crystal, space group, case, functional, remark, result
a single Ru adatom on two layers of pseudomorphic Ru on Pt(111), -, -, PBEsol, not checked against measurements; the added element's arrangement is assumed, hopping diffusion barrier in the easiest direction 0.635 eV
the gas-phase oxygen transfer WO3 + CO → WO2 + CO2, -, -, PW6B95-D3(BJ)//ωB97X-D3(BJ), the same calculation in ωB97M-V missed its lab check on transition metals' reaction enthalpies; spin-contaminated, reaction enthalpy at 298 K 36.6 kJ/mol
N(CH3)2 on Si-terminated tetragonal MoSi2(112) at an initial Si adatom coverage of 14.5 × 10¹⁴ cm⁻², -, 1.24 nm² cell, RPBE//rev-vdW-DF2, the same calculation in rev-vdW-DF2 missed its lab check on clean surfaces; the layer is metastable, "formation energy (against CH4(g), NH3(g) and H2(g)) 1.40 eV; change in adsorption energy from the clean surface (positive if weaker) -0.12 eV"
[Pt(NH3)(H2O)3]²⁺(aq) ⇌ [Pt(NH3)(OH)(H2O)2]⁺(aq) + H⁺(aq), -, -, DLPNO-CCSD(T)/CBS//B3LYP-D4 plus ωB97M-V/SMD solvation with no outer waters and a literature proton hydration energy, the same calculation in ωB97M-V/SMD missed its lab check; the method's mean absolute error on like measurements is 4.4 log units, pKa at 25 °C -0.7
gas-phase reaction AuMe(C2Me2) → AuMe + butyne, -, "C2Me2: 2-butyne, butyne: 2-butyne", a collision-limit estimate on PBE0-D3(BJ), not checked against measurements, log10 of an upper bound on the high-pressure rate constant in s⁻¹ (200 °C) 3.6; log10 of an upper bound on the high-pressure rate constant in s⁻¹ (300 °C) 5.9; log10 of an upper bound on the high-pressure rate constant in s⁻¹ (400 °C) 7.4
wurtzite-structure ZnO containing 8.33 at.% lithium and 8.33 at.% boron relative to total cations, -, "stress-free, one quasi-random Zn40Li4B4O48 cell, single domain", PBEsol, not checked against measurements, elastic constant C11 162 GPa; elastic constant C12 90 GPa; elastic constant C13 84 GPa; elastic constant C33 186 GPa; elastic constant C44 35 GPa
zinc-blende GaAs, F-43m, "As on Ga's site, net spin 0 μB at charge +2 and 1 μB at charge +1", r2SCAN, "from an extrapolated curve; such barriers missed their lab check, and real ones can be far lower", classical capture barrier from the configuration-coordinate curves (electron capture at charge +2) 0.61 eV
Mo adatom on free-standing 1L 1H-MoSe2 with one top-face Se atom exchanged for O, -, "where it lands from above, in a periodic sheet of 81 atoms", r²SCAN+rVV10, -, highest filled level relative to the vacuum (on the atom's side) -4.58 eV; lowest empty level relative to the vacuum (on the atom's side) -4.00 eV